Simulation summary

## O vacancy–Cl complex near the amorphous Al2O3/bixbyite In2O3(001) interface, depth into In2O3 (bixbyite) from interface 1: 0.0 Å
r2SCAN results
remark: one site in one model; shallow levels aren't counted; includes a wider rearrangement of the stack
stable charge across the gap of bixbyite In2O3: 1 e